Task: estimate the HSE06 result for a C vacancy near the interface of SiO2 on 4H-SiC(1-100) (0.2 Å into the 4H-SiC from interface 1, at a site bonded to 1 O + 3 Si) (remark: one site in one model; the defect moves or rebonds away from this site; its rebonding leaves an atom further out short of a bond; this method missed its lab check).
Answer: isotropic C-13 hyperfine coupling of the atom with the most spin (charge state +1) 107.1 MHz